Relaxed structures from a DFT study of gaseous MoCl3(NCMe)2; name: bis(acetonitrile)trichloromolybdenum

They can include metastable forms and fragments. An ion may have rearranged or come apart. Learned potentials proposed many of the starting structures.

The cation of MoCl3(NCMe)2 (4 C, 3 Cl, 6 H, 1 Mo and 2 N atoms, charge +1, triplet), relaxed in ωB97X-D3(BJ):
16
pbc="F F F"
Mo -0.007 0 0.001
Cl 1.608 0.005 -1.518
Cl 0.495 -0.159 2.155
Cl -2.125 0.156 -0.637
C -0.252 -4.708 -0.291
C -0.179 -3.257 -0.2
N -0.121 -2.117 -0.129
H -1.147 -4.991 -0.864
H -0.311 -5.132 0.723
H 0.648 -5.085 -0.798
C 0.26 4.708 0.29
C 0.176 3.257 0.201
N 0.111 2.117 0.131
H -0.594 5.153 -0.24
H 1.2 5.045 -0.171
H 0.237 5.007 1.348

The anion of MoCl3(NCMe)2 (4 C, 3 Cl, 6 H, 1 Mo and 2 N atoms, charge -1, quintet), relaxed in ωB97X-D3(BJ):
16
pbc="F F F"
Mo -0.669 -0.833 2.234
Cl 0.645 1.069 3.007
Cl -1.96 -2.385 0.863
Cl -2.26 -0.745 4.016
C 2.35 -0.839 -1.447
C 1.47 -0.887 -0.284
N 0.762 -0.908 0.617
H 2.427 -1.839 -1.897
H 1.923 -0.136 -2.178
H 3.349 -0.494 -1.143
C -1.643 1.329 -0.241
C -0.749 1.347 -1.4
N -0.045 1.36 -2.311
H -2.474 2.031 -0.4
H -2.042 0.311 -0.099
H -1.083 1.62 0.662
